{"compound": "Se atom taking the place of an N dangling-bond atom backed by two Ga and one Al, near the interface of SiO2 deposited on polar-face Al0.25Ga0.75N", "system": "1.1 Å into the Al0.25Ga0.75N from interface 2, the N face, (000-1), of Al0.25Ga0.75N against SiO2", "method": "TASK", "remark": "one site in one model; one charge is only metastable; its depth differs with its charge; the same calculation in HSE06 missed its lab check", "+2/+1 CTL relative to the Al0.25Ga0.75N VBM [eV]": -0.74}
{"compound": "an N vacancy near the interface of Si3N4 on the polar faces of Al0.25Ga0.75N", "system": "1.4 Å into the Al0.25Ga0.75N from interface 1, the metal face, (0001), of Al0.25Ga0.75N against Si3N4, at a site bonded to 4 Ga", "method": "HSE", "remark": "one site in one model; this method missed its lab check", "+3/+1 CTL relative to the Al0.25Ga0.75N VBM [eV]": 0.65, "(+3/+1) charge transition level below the CBM of Al0.25Ga0.75N [eV]": 3.07, "E(+3/+1) − EV, with EV of amorphous Si3N4 [eV]": -0.11, "E_CBM(a-Si3N4) − ε(+3/+1) [eV]": 4.55, "+1/0 CTL relative to the Al0.25Ga0.75N VBM [eV]": 3.26, "(+1/0) charge transition level below the CBM of Al0.25Ga0.75N [eV]": 0.46}
{"compound": "missing nitrogen atom with 2 added hydrogen atoms near the Al0.25Ga0.75N(0001)/Al2O3 interface", "system": "1.5 Å into the Al0.25Ga0.75N from interface 1, the Ga face, (0001), of Al0.25Ga0.75N against Al2O3", "method": "TASK", "remark": "one site in one model; a metastable level in HSE06; the passivant doesn't stay bonded at the defect; the defect moves or rebonds away from this site; an unsure charge correction; its depth differs with its charge; the same calculation in HSE06 missed its lab check", "+5/+4 CTL relative to the Al0.25Ga0.75N VBM [eV]": 1.36, "+4/+3 CTL relative to the Al0.25Ga0.75N VBM [eV]": 0.74}